Simulation summary

β-Si3N4 in P63/m, Y on Si's site, charge +1, spin 1, about Cs symmetry, nucleus: Si with 4 N at 1.70 to 1.78 Å, 1.78 Å from the atom with the most spin by r²SCAN on HSE06 geometries -> net spin on the atom (in its Voronoi cell) -0.006 electrons
Si (silicon), (In$_{Si}$ + Sn$_{Si}$) complex, charge 0, spin 1/2, about C3v symmetry, nucleus: Si with 4 Si at 2.35 to 2.36 Å, 3.76 Å from the atom with the most spin, mean of 3 alike by r²SCAN on HSE06 geometries -> net spin on the atom (in its Voronoi cell) 0.029 electrons